A surface Ti atom (bonded to 5 N, and to F of the adsorbate; 0.1 Å above the adsorbate-free surface's top heavy atom; one of 2 alike) beside reacted F2 (split into 2 × F (on Ti)) on bare TiN(100) (coverage 0.86 per nm²) was studied in r²SCAN+rVV10 (remark: other products may be lower), where its Ti-N bond length (min) equals 2.13 angstrom, its longest Ti–N bond length equals 2.27 angstrom and its substrate–adsorbate bond distance d(Ti–F) equals 1.80 angstrom.